First-principles data

With DFT-LDA, we obtain for the indium aluminum gallium arsenide In8AlGaAs10 (Cm, #8) (remark: doubtful: it includes the strain energy of another functional's geometry) an E_mix (ref. In4AlAs5 and In4GaAs5, both Imm2) of 0.113 meV atom⁻¹.